Task: estimate the r2SCAN+U+rVV10 shifted to the HSE06 gap result for Mn₃K₂Br₈ (space group C2/m, monoclinic).
Answer: refractive index nearly perpendicular to (100) at a wavelength of 589 nm 1.81, principal refractive index at 589 nm (axis inclined 4° to c) 1.83 and refractive index at 589 nm for light polarized along b 1.83

Task: estimate the r²SCAN result for Fe₆Hf₅Sc (space group Immm, orthorhombic).
Answer: average atomic basin volume of scandium from Bader analysis 10.0 Å^3, average atomic basin volume of hafnium from Bader analysis 13.6 Å^3 and average atomic basin volume of iron from Bader analysis 17.3 Å^3

Task: estimate the r2SCAN+rVV10 result for KCsGeS₃ (space group C2/m, monoclinic).
Answer: average electron effective mass 1.20 m0

Task: estimate the r2SCAN+rVV10 result for SnAcKBr₆ (space group P4₂nm, tetragonal).
Answer: average net Bader charge per K atom 0.84 e, average net Bader charge per Ac atom 2.18 e, average net Bader charge per Sn atom 1.25 e and average net Bader charge per Br atom -0.71 e

Q: What does r²SCAN give for NiZrHfAs (space group P2₁/m, monoclinic)?
A: The elastic modulus c11 is 305 GPa, the elastic modulus c12 is 101 GPa, the elastic modulus c13 is 93.0 GPa, the elastic modulus c22 is 262 GPa, the elastic modulus c23 is 118 GPa and the elastic modulus c33 is 228 GPa.

Q: What does r²SCAN give for TiInSe₂ (space group P-6m2, hexagonal)?
A: The NN Ti–Se separation is 2.56 Å and the NN In–Se separation is 2.97 Å.

Q: What does r²SCAN give for NaBi(SeO4)2 (space group C2/m)?
A: The effective electron mass in the b direction is 0.38 m0, the electron effective mass at 12° from the normal to the ab plane is 1.1 m0 and the electron mass 12° off the a-axis is 1.4 m0.

Q: What does r²SCAN give for NbRhZn (space group P63/mmc)?
A: The atomic volume is 14.9 Å³/atom.

Q: What does r²SCAN give for Rh₂PtZnO₆ (space group Cmmm, orthorhombic)?
A: The average atomic basin volume of zinc from Bader analysis is 10.0 Å^3, the average atomic basin volume of platinum from Bader analysis is 15.8 Å^3, the average atomic basin volume of rhodium from Bader analysis is 11.4 Å^3 and the average atomic basin volume of oxygen from Bader analysis is 10.3 Å^3.

Task: estimate the r2SCAN+rVV10 result for TaWTe4 (space group Cm).
Answer: reflectance at 450 nm 39 %, reflectance at 550 nm 35 %, reflectance at 633 nm 36 % and reflectance at 650 nm 35 %

Task: estimate the r²SCAN result for RhMgLa₂Sr (space group P4/mmm, tetragonal).
Answer: atomic volume 34.0 Å³/atom

Q: What does r²SCAN give for YFeSn2 (space group P-1)?
A: The magnetic moment is 0.00 μB per atom.